Computed values

| formula | symmetry | system | theory | result |
|---|---|---|---|---|
| WRh3Al2 | P4/mmm, No. 123 | - | r2SCAN | lattice constant a 2.866 Å; lattice constant c 9.959 Å; density 11.09 g/cm³; mean distance to the nearest neighbour 2.588 Å; mean distance from W to its 12 nearest neighbours 2.792 Å |
| NiAu4 (110) | I4/m, No. 87 | 4.5-Å-thick slab | PBEsol | theoretical band gap 0.00 eV |